Calculated properties

Ni2AgSn (space group Fm-3m) was studied in PET-MAD-S 1.6 (machine-learned potential), where its cell volume per atom equals 15 Å^3/atom.